Formula	System	Functional	Remark	Harmonic wavenumber [cm-1]
amorphous SiO2 with 4.1 OH per nm²	band of the rock of CH3 bonded to C (mixed with the C-C stretch of CH3 bonded to C; one mode per cell) at the reacting site before the step (O)2Hf(NEtMe)2* + H2O → (O)2Hf(NEtMe)(OH)* + HNEtMe (earlier: Hf(NEtMe)4 binds at O-H and loses NEtMe as HNEtMe, then the grafted group loses NEtMe as HNEtMe to another O-H), 1.5 nm² cell	rev-vdW-DF2	such values missed their lab check in r2SCAN+rVV10; one small patch, and a learned potential made the glass	1045